Calculated properties

- monoclinic ZrO2, point defect Tc(Zr), net magnetization 1 μB (q = -2), 2 μB (q = -3): r²SCAN (remark: the spin is unsure; a lower electronic state was found; one charge is never the lowest (negative U); one charge would lose its carrier to a band; the host also self-traps holes; such energies were too low in their lab check) vertical optical emission energy, defect to valence band, charge -3 before capture 2.60 eV
- HfZrO4 (hafnium zirconium oxide) [No. 7], (H(i) + W(Hf)) complex, total magnetization (μB): 2 for q = +1, 1 for q = 0, metastable minimum for q = +1: HSE (remark: a lower electronic state was found; the host also self-traps holes; such energies were too low in their lab check) vertical optical emission energy, defect to valence band, charge 0 before capture 0.56 eV
- monoclinic HfO2, (Va(O) + Al(Hf)) complex, O site with Hf coordination number 3 and average bond distance 2.08 Å, supercell moment 1 μB for charge 0, 0 μB for charge -1, metastable atomic arrangement for charge -1: HSE (remark: the host also self-traps holes; such energies were too low in their lab check) vertical optical emission energy, defect to valence band, charge -1 before capture 3.75 eV
- GaAs (gallium arsenide), point defect Na(Ga), net magnetization 0 μB (q = 0), 1 μB (q = -1): HISS (remark: the spin is unsure; may be a broken-symmetry spin state; such values missed their lab check) vertical photoluminescence energy for electron capture at charge 0 1.10 eV, vertical valence-band-to-defect transition energy, initial charge 0 0.62 eV
- Si, (F(i) + As(Si)) complex, net magnetization 0 μB (q = +2), 1 μB (q = +1): HSE (remark: one charge is never the lowest (negative U); the pair isn't bound at some charges; such energies were too low in their lab check) vertical photoluminescence energy for electron capture at charge +2 0.32 eV, vertical photoionisation energy for electron release from charge state +1 0.69 eV, vertical optical emission energy, defect to valence band, charge +1 before capture 0.45 eV, vertical valence-band-to-defect transition energy, initial charge +2 0.82 eV
- zinc-blende InP [F-43m], P on In's site, net spin 1 μB at charge +1 and 0 μB at charge 0, in a metastable form at charge 0: DD-r2SCAN (remark: such values missed their lab check) vertical photoluminescence energy for electron capture at charge +1 0.11 eV, vertical photoionisation energy for electron release from charge state 0 0.53 eV, vertical optical emission energy, defect to valence band, charge 0 before capture 0.95 eV, vertical valence-band-to-defect transition energy, initial charge +1 1.37 eV
- diamond (C), point defect Ag(C), net magnetization 1 μB (q = +2), 2 μB (q = +1): HISS (remark: the spin is unsure; such values missed their lab check) vertical photoluminescence energy for electron capture at charge +2 5.32 eV, vertical photoionisation energy for electron release from charge state +1 5.73 eV, vertical optical emission energy, defect to valence band, charge +1 before capture 0.29 eV, vertical valence-band-to-defect transition energy, initial charge +2 0.70 eV
- hexagonal La2O3 [P-3m1], Fe on La's site, net spin 6 μB at charge +1 and 5 μB at charge 0: r²SCAN (remark: the spin is unsure; such energies were too low in their lab check) vertical photoluminescence energy for electron capture at charge +1 3.29 eV
- sinoite (Si2N2O), point defect P(Si), total magnetization (μB): 1 for q = -2, 0 for q = -3, metastable minimum for q = -2: DD-r2SCAN (remark: it has rearranged away from the named sites; one charge is never the lowest (negative U); such values missed their lab check) vertical photoluminescence energy for electron capture at charge -2 0.31 eV, vertical photoionisation energy for electron release from charge state -3 2.39 eV, vertical optical emission energy, defect to valence band, charge -3 before capture 5.65 eV, vertical valence-band-to-defect transition energy, initial charge -2 7.74 eV
- 4H-SiC [No. 186], (C(i) + S(C)) complex, at the h site of C, total magnetic moment 1 μ_B for q = +1 and 0 μ_B for q = 0, metastable configuration for q = +1: DD-r2SCAN (remark: it has rearranged away from the named sites; such values missed their lab check) vertical photoluminescence energy for electron capture at charge +1 1.44 eV, vertical photoionisation energy for electron release from charge state 0 3.11 eV, vertical optical emission energy, defect to valence band, charge 0 before capture 0.39 eV, vertical valence-band-to-defect transition energy, initial charge +1 2.06 eV
- cubic Y2O3 [Ia-3], Mn on Y's site, on the Y site with 6 O neighbours at a mean 2.28 Å, net spin 4 μB at charge 0 and 5 μB at charge -1: r²SCAN (remark: the host also self-traps holes; such energies were too low in their lab check) vertical optical emission energy, defect to valence band, charge -1 before capture 0.90 eV, vertical valence-band-to-defect transition energy, initial charge 0 3.97 eV
- AlN (aluminum nitride), point defect Re(Al), total magnetization (μB): 0 for q = 0, 1 for q = -1, metastable minimum for q = -1: HSE (remark: such energies were too low in their lab check) vertical photoluminescence energy for electron capture at charge 0 0.29 eV, vertical photoionisation energy for electron release from charge state -1 1.76 eV, vertical optical emission energy, defect to valence band, charge -1 before capture 3.84 eV, vertical valence-band-to-defect transition energy, initial charge 0 5.30 eV
- rutile GeO2 [No. 136], point defect Au(Ge), total magnetization (μB): 0 for q = +1, 1 for q = 0, metastable minimum for q = 0: DD-r2SCAN (remark: such values missed their lab check) vertical photoluminescence energy for electron capture at charge +1 1.37 eV, vertical photoionisation energy for electron release from charge state 0 3.74 eV, vertical optical emission energy, defect to valence band, charge 0 before capture 1.26 eV, vertical valence-band-to-defect transition energy, initial charge +1 3.63 eV
- anatase TiO2 [I41/amd], Mn on Ti's site, net spin 4 μB at charge -1 and 5 μB at charge -2: r²SCAN (remark: one charge would lose its carrier to a band; the host also self-traps holes; such energies were too low in their lab check) vertical optical emission energy, defect to valence band, charge -2 before capture 1.73 eV
- β-Si3N4, (Si(N) + Al(Si)) complex, N site with Si coordination number 3 and average bond distance 1.73 Å, supercell moment 1 μB for charge +1, 0 μB for charge 0: HISS (remark: one charge is never the lowest (negative U); the pair isn't bound at some charges; such values missed their lab check) vertical photoluminescence energy for electron capture at charge +1 3.29 eV, vertical photoionisation energy for electron release from charge state 0 5.38 eV, vertical optical emission energy, defect to valence band, charge 0 before capture 1.24 eV, vertical valence-band-to-defect transition energy, initial charge +1 3.33 eV
- alpha-Al2O3, point defect C(O), total magnetization (μB): 1 for q = -1, 0 for q = -2, metastable minimum for q = -1: HSE (remark: such energies were too low in their lab check) vertical photoluminescence energy for electron capture at charge -1 2.49 eV, vertical photoionisation energy for electron release from charge state -2 5.30 eV, vertical optical emission energy, defect to valence band, charge -2 before capture 2.81 eV, vertical valence-band-to-defect transition energy, initial charge -1 5.63 eV